DFT-PBEsol run on Ti2Pt2Ni2InAl (P-4m2), +1% uniaxial strain along [001] (remark: without LO-TO splitting) finished: highest optical phonon frequency at Γ = 331 cm⁻¹